Simulation summary

AgInSbSe4 in Imma by r2SCAN+rVV10 -> average Ag vibrational frequency ωav 82 cm-1, average In vibrational frequency ωav 105 cm-1, average Sb vibrational frequency ωav 111 cm-1, average Se vibrational frequency ωav 131 cm-1